trigonal ErK3O8V2 (No. 164), negative charge carriers (e⁻) by HSE06 -> (PF/τ)_max (300 K) 10 ×10¹⁰ W/(m K² s), (PF/τ)_max (600 K) 23 ×10¹⁰ W/(m K² s), (PF/τ)_max (900 K) 31 ×10¹⁰ W/(m K² s)
orthorhombic GeHfPt (No. 62) by HSE06 + spin-orbit coupling -> undoped electrical conductivity over relaxation time along the c axis at 300 K 7.2 ×10¹⁸ per Ω m s, undoped electrical conductivity over relaxation time along the c axis at 600 K 12 ×10¹⁸ per Ω m s, undoped electrical conductivity over relaxation time along the c axis at 900 K 18 ×10¹⁸ per Ω m s
In4As3P (Pmm2), holes by r2SCAN + spin-orbit coupling (remark: The undoped crystal's own electrons and holes change the coefficient by 10 μV/K or more up to 10¹⁸ per cm³ at 600 K and up to 10¹⁹ at 900 K, and the second set's often at heavier doping and lower temperature too. Those values, of which some even have their sign reversed, hang on the gap, and on giving electrons and holes the same relaxation time. r2SCAN usually makes a gap too narrow. HSE06 gives these bands a gap of 0.59 eV) -> Seebeck coefficient at 900 K and a carrier concentration of 1e+18 cm⁻³ -90 uV/K, Seebeck coefficient at 900 K and a carrier concentration of 1e+19 cm⁻³ 293 uV/K, Seebeck coefficient at 900 K and a carrier concentration of 1e+20 cm⁻³ 255 uV/K, Seebeck coefficient at 900 K and a carrier concentration of 1e+21 cm⁻³ 108 uV/K
cubic O7V2Zr (No. 205), negative charge carriers (e⁻) by HSE06 + spin-orbit coupling -> Seebeck coefficient at 300 K and a carrier concentration of 1e+18 cm⁻³ -570 uV/K, Seebeck coefficient at 300 K and a carrier concentration of 1e+19 cm⁻³ -372 uV/K, Seebeck coefficient at 300 K and a carrier concentration of 1e+20 cm⁻³ -186 uV/K, Seebeck coefficient at 300 K and a carrier concentration of 1e+21 cm⁻³ -58 uV/K
orthorhombic BiCa3Te (No. 64), temp. 300 K by r2SCAN+rVV10 -> intragrain lattice thermal conductivity along a for a grain size of 100 nm 0.64 W/m·K, b-axis lattice thermal conductivity of a single 100 nm grain 1.0 W/m·K, single-grain lattice thermal conductivity κ_l (c axis, 100 nm grain) 0.93 W/m·K
monoclinic Bi3S6Sc (No. 11) by r2SCAN + spin-orbit coupling (remark: The undoped crystal's own electrons and holes change the coefficient by 10 μV/K or more up to 10¹⁹ per cm³ at 900 K, and the second set's often at heavier doping and lower temperature too. Those values hang on the gap, and on giving electrons and holes the same relaxation time. r2SCAN usually makes a gap too narrow. HSE06 gives these bands a gap of 1.07 eV) -> relaxation-time-normalized electrical conductivity of the undoped crystal at 600 K 0.0025 ×10¹⁸ per Ω m s, relaxation-time-normalized electrical conductivity of the undoped crystal at 900 K 0.049 ×10¹⁸ per Ω m s
cubic CLuRh3 (No. 221), hole carriers by r2SCAN + spin-orbit coupling (remark: The undoped crystal's own electrons and holes change the coefficient by 10 μV/K or more up to 10²⁰ per cm³ at 300 K, up to 10²¹ at 600 K and up to 10²¹ at 900 K, and the second set's often at heavier doping and lower temperature too. Those values, of which some even have their sign reversed, hang on the overlap, and on giving electrons and holes the same relaxation time. r2SCAN can close a real gap. HSE06 gives these bands no gap) -> Seebeck coefficient at 600 K and a carrier concentration of 1e+18 cm⁻³ 1 uV/K, Seebeck coefficient at 600 K and a carrier concentration of 1e+19 cm⁻³ 2 uV/K, Seebeck coefficient at 600 K and a carrier concentration of 1e+20 cm⁻³ 9 uV/K, Seebeck coefficient at 600 K and a carrier concentration of 1e+21 cm⁻³ 70 uV/K
monoclinic BaS3V (No. 9), temp. 600 K by r2SCAN -> ω at 50% κ_ph accumulation (100 nm grains) 46 cm⁻¹, ω at 90% κ_ph accumulation (100 nm grains) 282 cm⁻¹
CrB-type BNi, temp. 300 K by r2SCAN (remark: metallic, and in good metals electrons carry most of the heat; the lattice part leaves out scattering by electrons, so may be too high) -> electronic heat conductivity λ_e at 300 K by the Wiedemann–Franz–Lorenz law 75 W/m·K, a-axis lattice thermal conductivity 21 W/m·K, κ_L,b 22 W/m·K, phonon thermal conductivity parallel to c 27 W/m·K; vs experimental value: thermal conductivity = 21.9 W/(m K)
D03 Ta3W (Fm-3m) by r2SCAN -> rms vibrational amplitude of tantalum along a single axis at T = 0 K 0.028 Å, rms vibrational amplitude of tungsten along a single axis at T = 0 K 0.028 Å
orthorhombic AlScSe3 (No. 40), negative charge carriers (e⁻) by r2SCAN + spin-orbit coupling -> Seebeck coefficient at 900 K and a carrier concentration of 1e+18 cm⁻³ -742 uV/K, Seebeck coefficient at 900 K and a carrier concentration of 1e+19 cm⁻³ -543 uV/K, Seebeck coefficient at 900 K and a carrier concentration of 1e+20 cm⁻³ -346 uV/K, Seebeck coefficient at 900 K and a carrier concentration of 1e+21 cm⁻³ -160 uV/K
ZnGaPS (R3m) by r2SCAN -> average on-site force constant of Zn 105 N/m, average on-site force constant of Ga 178 N/m, average on-site force constant of P 210 N/m, average on-site force constant of S 149 N/m
monoclinic As2BaIn2 (No. 10), temp. 300 K by r2SCAN+rVV10 -> cutoff frequency for 50% of the phonon heat transport 36 cm⁻¹, cutoff frequency for 90% of the phonon heat transport 83 cm⁻¹
rhombohedral CaO6Sc2Ti (No. 146), temp. 600 K by r2SCAN -> lattice thermal conductivity (k_L) 3.9 W/m·K, isotopically pure lattice thermal conductivity 3.9 W/m·K, lattice thermal conductivity of a polycrystal with 100 nm grains 3.1 W/m·K, lattice thermal diffusivity 1.2 mm²/s, ρc_v 3.25 MJ/(m³ K), heat-capacity-weighted relative anharmonic linewidth (% of phonon frequency) 5.5
tetragonal Ga3Ir (No. 136), negative charge carriers (e⁻) by HSE06 + spin-orbit coupling -> Seebeck coefficient at 900 K and a carrier concentration of 1e+18 cm⁻³ 1 uV/K, Seebeck coefficient at 900 K and a carrier concentration of 1e+19 cm⁻³ -6 uV/K, Seebeck coefficient at 900 K and a carrier concentration of 1e+20 cm⁻³ -70 uV/K, Seebeck coefficient at 900 K and a carrier concentration of 1e+21 cm⁻³ -106 uV/K
anatase HfO2, temp. 600 K by r2SCAN -> ω at 50% κ_ph accumulation (100 nm grains) 89 cm⁻¹, ω at 90% κ_ph accumulation (100 nm grains) 376 cm⁻¹
tetragonal GaO4V (No. 82), hole carriers by r2SCAN + spin-orbit coupling (remark: The holes are so heavy that they may hop rather than move in bands, which the calculation assumes) -> (PF/τ)_max (300 K) 19 ×10¹⁰ W/(m K² s), (PF/τ)_max (600 K) 21 ×10¹⁰ W/(m K² s), (PF/τ)_max (900 K) 19 ×10¹⁰ W/(m K² s)
triclinic Li2O8W2Zn (No. 2) by r2SCAN -> average on-site force constant of Li 54 N/m, average on-site force constant of Zn 123 N/m, average on-site force constant of W 808 N/m, average on-site force constant of O 263 N/m
MgMoO4 (I41/amd), holes by r2SCAN + spin-orbit coupling -> (PF/τ)_max (300 K) 33 ×10¹⁰ W/(m K² s), (PF/τ)_max (600 K) 51 ×10¹⁰ W/(m K² s), (PF/τ)_max (900 K) 57 ×10¹⁰ W/(m K² s)
orthorhombic CuFS2 (No. 20), temp. 300 K by r2SCAN+rVV10 -> median MFP of heat-carrying phonons 6.6 nm, median velocity of the phonons responsible for heat conduction 2.3 km s⁻¹, median τ_ph (heat carriers) 2.7 ps
tetragonal Hf2O5Se2Y2 (No. 139), negative charge carriers (e⁻) by r2SCAN + spin-orbit coupling -> Seebeck coefficient at 600 K and a carrier concentration of 1e+18 cm⁻³ -640 uV/K, Seebeck coefficient at 600 K and a carrier concentration of 1e+19 cm⁻³ -442 uV/K, Seebeck coefficient at 600 K and a carrier concentration of 1e+20 cm⁻³ -246 uV/K, Seebeck coefficient at 600 K and a carrier concentration of 1e+21 cm⁻³ -69 uV/K
BaGaAlS4 (P4/nbm), at 300 K by r2SCAN+rVV10 -> cutoff frequency for 50% of the phonon heat transport 54 cm⁻¹, cutoff frequency for 90% of the phonon heat transport 200 cm⁻¹
Zn3(BO3)(PO4) (Cm) by r2SCAN -> √⟨u_a²⟩ of P at 298 K 0.075 Å, b-axis RMS displacement of P at 298 K 0.073 Å, u_rms,∥c(P, 298 K) 0.077 Å, √⟨u_a²⟩ of O at 298 K 0.091 Å, b-axis RMS displacement of O at 298 K 0.102 Å, u_rms,∥c(O, 298 K) 0.096 Å
Ag3SbSe2S2 (C2) by r2SCAN+rVV10 and r2SCAN (remark: signs depend on the cell's orientation) -> piezoelectric modulus e14 -0.14 C/m², piezoelectric modulus e16 0.18 C/m², piezoelectric modulus e21 0.34 C/m², piezoelectric modulus e22 0.32 C/m², piezoelectric modulus e23 -0.16 C/m², piezoelectric modulus e25 -0.12 C/m²